{"formula": "hexagonal Be2CuO2F", "sg": "P63/mmc", "xc": "r2SCAN meta-GGA", "D_calc [g/cm^3]": 4.37, "signed distance to the hull of all other phases (positive above) [meV/atom]": 24, "atomisation energy per atom [eV atom⁻¹]": 5.48}
{"formula": "hexagonal LaBr2F", "sg": "P63/mmc", "xc": "r²SCAN+D3", "magnetic moment per atom [μ_B/atom]": 0.0}